Computed values

Crystal, Case, Functional, Remark, Result
clean Mo(110), "ordered monolayer of the phosphonic acid C12H11O3P (R-PO(OH)2 → RPO3H* + ½ H2, R = biphenyl-4-yl), surface density 4.09 molecules per nm², 2 in each cell", rev-vdW-DF2, not checked against measurements, "energy change per molecule on reaction of the gas with the uncoated surface (negative if energy is released) -3.36 eV; ΔE_rxn per unit area (vs uncoated surface + gas, negative if exothermic) -13.7 eV/nm²; work function Φ of the uncoated substrate 4.84 eV"
clean W(110), "ordered monolayer of the phosphonic acid C2H7O3P (R-PO(OH)2 → RPO3H* + ½ H2, R = ethyl), surface density 4.04 molecules per nm², 2 in each cell", BEEF-vdW on rev-vdW-DF2 geometries, not checked against measurements, energy change per molecule on reaction of the gas with the uncoated surface (negative if energy is released) -2.25 eV; work function Φ of the uncoated substrate 5.07 eV
OH-covered (0001) face of α-Al2O3 bearing 15.3 bridging OH groups per square nanometre, "ordered monolayer of the silanetriol C4H12O3Si (O-H* + R-Si(OH)3 → O-Si(OH)2R* + H2O, R = butyl), surface density 5.11 molecules per nm², 1 in each cell", BEEF-vdW on rev-vdW-DF2 geometries, not checked against measurements; the silanes aren't cross-linked, energy change per molecule on reaction of the gas with the uncoated surface (negative if energy is released) 0.35 eV
clean anatase TiO2(101) surface, "ordered monolayer of the thiol C8H18S (R-SH → RS* + H*, R = octyl, H* on a surface anion), surface density 3.45 molecules per nm², 2 in each cell", rev-vdW-DF2, "not checked against measurements; protons moved, so the layer isn't quite the equation's product", "energy change per molecule on reaction of the gas with the uncoated surface (negative if energy is released) -1.34 eV; ΔE_rxn per unit area (vs uncoated surface + gas, negative if exothermic) -4.6 eV/nm²"
pristine Cu2O(111), "ordered monolayer of the thiol C6H5F9S (R-SH → RS* + H*, R = 1H,1H,2H,2H-perfluorohexyl, H* on a surface anion), surface density 2.15 molecules per nm², 2 in each cell", r2SCAN+rVV10 on rev-vdW-DF2 geometries, not checked against measurements; a non-stoichiometric surface may be more stable; includes a rearrangement of the surface, energy change per molecule on reaction of the gas with the uncoated surface (negative if energy is released) -2.75 eV
pristine m-HfO2(-111), "ordered monolayer of the thiol C18H38S (R-SH → RS* + H*, R = octadecyl, H* on a surface anion), surface density 4.58 molecules per nm², 2 in each cell", BEEF-vdW on rev-vdW-DF2 geometries, "not checked against measurements; protons moved, so the layer isn't quite the equation's product", energy change per molecule on reaction of the gas with the uncoated surface (negative if energy is released) -1.56 eV
clean Ru(0001), "ordered monolayer of the thiol C12H26S (R-SH → RS* + ½ H2, R = dodecyl), surface density 4.54 molecules per nm², 2 in each cell", optB88-vdW on rev-vdW-DF2 geometries, not checked against measurements, energy change per molecule on reaction of the gas with the uncoated surface (negative if energy is released) -3.43 eV
clean Cu(111), "ordered monolayer of the phosphonic acid C4H11O3P (R-PO(OH)2 → RPO3H* + ½ H2, R = butyl), surface density 5.21 molecules per nm², 2 in each cell", optB88-vdW on rev-vdW-DF2 geometries, not checked against measurements, energy change per molecule on reaction of the gas with the uncoated surface (negative if energy is released) -1.83 eV
bare Ir(111), "ordered monolayer of the thiol C8H18S (R-SH → RS* + ½ H2, R = octyl), 5.24 molecules per nm², 1 per cell", r2SCAN+rVV10 on rev-vdW-DF2 geometries, not checked against measurements; a thicker slab probably binds a little more strongly, energy change per molecule on reaction of the gas with the uncoated surface (negative if energy is released) -2.32 eV
pristine TiN(100), "ordered monolayer of the thiol C18H38S (R-SH → RS* + ½ H2, R = octadecyl), surface density 3.74 molecules per nm², 1 in each cell", rev-vdW-DF2, not checked against measurements, "energy change per molecule on reaction of the gas with the uncoated surface (negative if energy is released) -2.56 eV; ΔE_rxn per unit area (vs uncoated surface + gas, negative if exothermic) -9.6 eV/nm²; work function Φ of the uncoated substrate 3.20 eV"
pristine m-WO3(001), "ordered monolayer of the carboxylic acid C3H6O2 (R-COOH → RCOO* + H*, R = ethyl, H* on a surface anion), surface density 3.69 molecules per nm², 2 in each cell", r2SCAN+rVV10 on rev-vdW-DF2 geometries, "not checked against measurements; protons moved, so the layer isn't quite the equation's product", energy change per molecule on reaction of the gas with the uncoated surface (negative if energy is released) -1.50 eV
clean Co(0001), "ordered monolayer of the phosphonic acid C6H7O3P (R-PO(OH)2 → RPO3* + H2, R = phenyl), surface density 4.76 molecules per nm², 2 in each cell", BEEF-vdW on rev-vdW-DF2 geometries, not checked against measurements, energy change per molecule on reaction of the gas with the uncoated surface (negative if energy is released) -1.26 eV; work function Φ of the uncoated substrate 5.14 eV
H–Si(111) (one H on each surface Si), "ordered monolayer of the alkene C14H25F3 (Si-H* + R-CH=CH2 → Si-CH2CH2R*, R = 12,12,12-trifluorododecyl), surface density 3.13 molecules per nm², 2 in each cell", BEEF-vdW on rev-vdW-DF2 geometries, not checked against measurements, energy change per molecule on reaction of the gas with the uncoated surface (negative if energy is released) -1.97 eV
pristine m-ZrO2(-111), "ordered monolayer of the amine C4H11N (R-NH2 → RNH2*, R = butyl), surface density 2.25 molecules per nm², 1 in each cell", r2SCAN+rVV10 on rev-vdW-DF2 geometries, not checked against measurements, energy change per molecule on reaction of the gas with the uncoated surface (negative if energy is released) -1.72 eV